DFT results

| Crystal | Symmetry | Theory | Remark | Energy relative to the Pmm2 phase [meV atom⁻¹] |
|---|---|---|---|---|
| orthorhombic Ta<sub>2</sub>O<sub>5</sub> (tantala) | #65 | r²SCAN | - | -27.83 |
| rhombohedral ordered PbZr<sub>0.5</sub>Ti<sub>0.5</sub>O<sub>3</sub> | #160 | PW91 | doubtful: it includes the strain energy of another functional's geometry | 3.79 |
| tetragonal ordered Ba<sub>0.5</sub>Sr<sub>0.5</sub>ZrO<sub>3</sub> | #123 | SCAN | doubtful: it includes the strain energy of another functional's geometry | -0.71 |
| zincblende Si<sub>0.5</sub>Ge<sub>0.5</sub> | - | PBE+SOC | - | 5.53 |